Simulation summary

Formula, Symmetry, System, Method, Remark, Result
MnIr4CuGe2, P4/mmm, -, GAM, not the ground state, E_f -0.38 eV per atom
NiIrSn8, C222, -, SevenNet-0 (machine-learned potential), -, lowest optical-branch frequency at the BZ center (negative for an imaginary mode) 38.59 cm-1
C2Cl4N3P, "Cmcm, orthorhombic", at p = 4 GPa, DD-PBE0, -, theoretical lowest direct band-gap energy E_dir 5.701 eV
Sr2PbH8, C2/m, -, HSE06 hybrid DFT, -, theoretical lowest direct band-gap energy E_dir 2.450 eV
IrCo5, "P-62m, hexagonal", -, HSE06 hybrid DFT, doubtful: it relaxed to a cell whose proportions differ from the given one's by over 8%, net magnetization 1.77 μB/atom
HgTl4P4Te, "R3m, rhombohedral", -, r2SCAN meta-GGA, -, ρ_calc 7.244 g cm⁻³; nearest-neighbor distance averaged over all atoms 2.619 angstrom; lattice parameter along the a axis 4.330 angstrom; unit-cell parameter c 53.77 angstrom; mean distance between the thallium site and the 4 closest atoms 2.650 angstrom
MoMn2AlB4, Pmmm, -, r2SCAN meta-GGA, -, "near-Fermi-level density of states (DOS, window half-width ≈ 0.2 eV) 0.377 states/eV per atom; spin polarisation in the vicinity of the Fermi level -36.39 %; isotropic shear modulus μ (Hill approximation) 152.4 GPa; polycrystalline Young's modulus (Hill) 371.3 GPa; maximum local spin moment 2.065 Bohr magnetons; ν (Hill average) 0.218"
BaSrCuAsO, "Pm, monoclinic", "Pm chemical order, 64% hetero-pairs", SevenNet-0+D3(BJ) (machine-learned potential), doubtful: a label or description may not fit the structure that was computed, energy relative to the Pm ordering with 57% unlike pairs 11.03 meV atom⁻¹